First-principles data

OH⁻ attack on cluster-modeled low-k organosilicate (Si(CH₃)₂(OH)-CH₃) in water with Si-C bond rupture, 3 extra explicit H2O, [etchant] = 1 M, associative alternative to the lowest pathway found; LC-ωPBE-D3(BJ)/SMD//B3LYP-D4 (remark: this method missed its lab check); free energy of activation ΔG_act (25 °C, max. rise from reactants or any prior minimum): 164.0 kJ mol⁻¹
Dy-doped tetragonal (P42/nmc) HfO₂ with Dy on 12.5% of cation sites and compensating vacancies on 3.12% of O sites, no applied stress, one SQS realization with cell contents Hf₂₈Dy₄O₆₂; LDA (remark: not checked against measurements; the tetragonal cell is distorted, and is tetragonal only on average; 4f levels left out); calculated band gap (counting any defect levels): 4.27 eV
neutral Se atom interacting with a neutral Ru atom in vacuum, lowest electronic state found, relative to the separated-atom limit; scalar-relativistic LDA (remark: not checked against measurements); energy relative to the separated atoms at R = 0.7 Å: 692.1 eV; energy relative to the separated atoms at R = 0.8 Å: 425.4 eV; energy relative to the separated atoms at R = 0.9 Å: 266.7 eV; energy relative to the separated atoms at R = 1 Å: 166.7 eV; energy relative to the separated atoms at R = 1.1 Å: 102.6 eV; energy relative to the separated atoms at R = 1.2 Å: 62.01 eV
MeNH2 adsorbed on Ru(0001), with a quarter layer of O in hcp hollows (2×2), molecular adsorbate, areal density 0.99 nm⁻²; r²SCAN+rVV10 (remark: not checked against measurements); electronic adsorption energy ΔE_ads, exothermic negative: -1.78 eV
antipolar Pbca-Hf₀.₅Zr₀.₅O₂ with 3.12% of the host cations replaced by calcium and 1.56% of the oxygen sites left vacant to compensate, in-plane cell vectors of the polar phase's (111) plane scaled by -1% biaxial strain, own orientation of lowest energy, one special quasi-random Zr₁₆Hf₁₅CaO₆₃ cell; GGA-PBEsol (remark: not checked against measurements); energy difference from the polar Pca2_1 film, E − E_film(Pca2_1): -14.9 meV per formula unit
4H-CSi (P6₃mc), N substitutional on C next to a Si-site vacancy (N_C–V_Si), 4H host, C-sublattice h site and Si-sublattice k site, -2 charge state, spin-1/2, near-C1 symmetry; DD-PBE0 on HSE06 geometries; summed spin population Σρ(C): 0.93 electrons; summed spin population Σρ(N): 0.01 electrons; summed spin population Σρ(Si): 0.06 electrons
CH₃C(CH)(CH₃)NH₂* → CH₃C(C)(CH₃)NH₂* + H* on Ni(111); harmonic transition-state theory on RPBE//rev-vdW-DF2; log10 of the forward rate constant in s⁻¹ at 200 °C: 9.5; log10 of the forward rate constant in s⁻¹ at 300 °C: 10.1; log10 of the forward rate constant in s⁻¹ at 400 °C: 10.6; log10 of the backward rate constant in site⁻¹ s⁻¹ at 300 °C and unit coverages: 7.7
indium zinc oxide (amorphous, 2 In per 1 Zn), metal atom (of those within 4 Å) whose 1s level changes most at an O vacancy (charge +2); r²SCAN ΔSCF (remark: not checked against measurements; a learned potential made the glass; without the cell's charged background, about 0.2 eV higher per unit of positive charge; some sites include a lasting rearrangement of the glass); average In 3d chemical shift at 5 indium sites from the mean indium binding energy in the defect-free film: 0.34 eV; ΔEB(In 3d) relative to the In average in the defect-free film (minimum of 5 In sites): 0.15 eV; highest indium 3d binding-energy shift among the 5 sites occupied by indium, with that element's mean in the defect-free film taken as zero: 0.41 eV
gas-phase dissociative ionization e⁻ + InMe2(CH2SiMe3) → InMe(CH2SiMe3)⁺ + CH3 + 2 e⁻; r²SCAN-D4//ωB97X-D3(BJ) (remark: not checked against measurements); Eth (thermochemical, 0 K): 8.07 eV
InP (F-43m) at a substitutional Cd doping level of 7.3×10²⁰ cm⁻³ (In-site dopant fraction x = 3.7%), periodic dopant array, charge state q = 0, cell fixed to the undoped r2SCAN+rVV10 lattice, no SOC; r²SCAN (remark: not checked against measurements); free-hole-to-acceptor ratio p/NA: 1
Pca2₁ HfO₂ with 6.25% Sc on cation sites, compensated by vacancies on 1.56% of O sites, (111)-oriented film, ε = -2% (biaxial), one Hf₃₀Sc₂O₆₃ special quasirandom structure, monodomain, x1 along the long cell axis, x3 along P referenced to fluorite; LDA (remark: not checked against measurements); elastic tensor component C11: 453 GPa; elastic tensor component C22: 420 GPa; elastic tensor component C33: 408 GPa; elastic tensor component C23: 151 GPa; elastic tensor component C13: 158 GPa; elastic tensor component C12: 198 GPa
indium gallium oxide (amorphous, 3 In per 1 Ga), undefected; LAK ΔSCF on r²SCAN geometries (remark: such values missed their lab check; a learned potential made the glass); change in the mean binding-energy difference O 1s less In 3d (relative to crystalline In2O3, highest of 4 quenched samples): 0.01 eV; 1-sigma scatter of the change in the average XPS binding energy difference O 1s − In 3d (4 quenched samples): 0.05 eV
diffusion of the Si self-interstitial in bulk CoSi2; r²SCAN (remark: this method missed its lab check; the defect's lowest form includes an antisite, and might come apart); energy barrier for migration: 3.03 eV
bare Mo(110) slab, reaction [O]* + Mo(NMe2)4 → NMe2* + [O]Mo(NMe2)3 (Mo(NMe2)4 = tetrakis(dimethylamido)molybdenum) at a full inhibitor layer of acetic acid (bound by AcOH → C2H3O* + O* + ½ H2; 3.9 per nm²), 1.54 nm² supercell; optB88-vdW//r²SCAN+rVV10 (remark: not checked against measurements); net reaction energy with reactants and products at infinite separation: 0.66 eV
flat, uncovered (101̄0) face of Zr₄Al₃ in the P6/mmm structure, ending in a layer of Zr atoms, termination with the outermost layer 0.79 Å above the (Al) layer beneath it, primitive surface unit cell; r²SCAN; top interlayer relaxation Δd12 (negative = contraction): -31.8 %
rhombohedral GaInO₄Zn (R3m), modeled as an ordered structure, oxygen site surrounded by 1 Ga and 3 Zn atoms; r²SCAN; O self-force constant along the softest principal axis: 13.1 eV/Å²; O self-force constant in the principal direction of intermediate stiffness: 13.1 eV/Å²; on-site IFC of O (stiffest axis): 13.5 eV/Å²